Simulation summary

Within PBE+D3(BJ), ordered WSe1.75S0.25 (R3m, No. 160) is found to have a CBM effective mass of 0.49 m₀.
Within GGA-PBEsol, the palladium nickel silicide PdNiSi2 (P21/m, No. 11) is found to have a lattice constant a of 5.360 angstrom, a unit-cell parameter b of 3.395 angstrom, a cell length c of 5.842 angstrom, a ρ of 6.913 g/cc, a mean nearest-neighbour (NN) spacing of 2.330 angstrom and a lattice angle β of the conventional cell of 90.44 deg.
The (1 0 0) surface of indium aluminum arsenide In2AlAs3 (I-4m2, No. 119) (d_slab = 6.3 Å) was studied in HSE06@PBE, where its electron affinity χ equals 4.5 eV.
Within GGA-PBEsol, substitutional nitrogen on the oxygen site (site 2 of 2) in barium zirconium oxide BaZrO3 (Cmmm, No. 65) (4.17% N doping, +0.8% biaxial strain in the (110) plane) is found to have a calculated widest band gap in the vicinity of the Fermi level of 2.025 eV and a calculated HOMO-LUMO gap of 0.091 eV. As measured, undoped BaZrO3 (cubic perovskite, Pm-3m) has a band gap of 5.3 eV.